Computed values

The (10-10) surface of Ta2AgAl3 [P63/mmc] (9.0 Å film) was studied in r2SCAN, where its mean nearest-neighbour distance equals 2.611 angstrom, its vertical distance between the film's topmost and bottommost nuclei equals 8.067 angstrom and its minimum distance between any two atoms equals 2.379 angstrom.

A neutral S-site vacancy (site 2 of 3) in monoclinic Zn3Mg3S5Se [#8] (36-atom cell) was studied in HISS, where its calculated largest spacing between adjacent energy levels near the Fermi level equals 3.301 eV and its calculated gap between the highest occupied and lowest unoccupied levels equals 3.301 eV.

Within r2SCAN, Cd substituting for Ag (3-fold site) in Ag4TeO4S [P213] (1 in 16) is found to have a substitutional energy of -0.4 eV.

A15 PtV3 [#223] was studied in r2SCAN, where its mass density equals 10.56 g/cm^3, its mean nearest-neighbour distance equals 2.462 angstrom, its a equals 4.783 angstrom and its average distance from V to its 14 nearest neighbors equals 2.779 angstrom. When it is measured, a = 4.814 Å (A15).

cubic GaCuZr(110) surface [#216] (12.5 Å film) was studied in r2SCAN, where its E_vac − EF equals 3.9 eV.

Within r2SCAN, Hf6Zr2C3N5 [Cm] is found to have an a of 5.627 angstrom, a lattice constant b of 3.249 angstrom and a lattice constant c of 21.23 angstrom.

Within PBEsol, the (100) surface of HoAsO4 [I41/amd] (10.6 Å film) is found to have an EA of 6.1 eV.

Within r2SCAN+rVV10, orthorhombic PdRb2SSe [#44] is found to have an average electron effective mass of 0.73 m₀.